Simulation summary

We ran r2SCAN+D3(BJ) on a sheet of ScInSe3 [P3m1] (3 layers) (remark: doubtful: the k-mesh, or the interpolation on it, may be too coarse) and found that its vacuum work function is 3.43 eV.
When a thin (001)-oriented layer of Si2 Ta1 (approx. thickness 8 Å, Ge instead of the outermost Si) is calculated with rVV10, the vacuum work function is 4.50 eV.